First-principles data

Within PBEsol ΔSCF on r²SCAN geometries, Sc on the Hf site neighboring a vacancy on the O sublattice in hafnium zirconate (HfZrO4) (Pc) (polar orthorhombic phase, Hf and Zr in alternate (001) planes, charge +1, on the O site with 2 Hf at 2.04 to 2.13 Å and 1 Zr at 2.17 Å, atom: Sc with 6 O at 2.07 to 2.26 Å, part of the defect) (remark: such values missed their lab check, which had only other elements) is found to have a Sc 2p XPS chemical shift vs. Sc on the Hf site (q = -1) of 0.34 eV.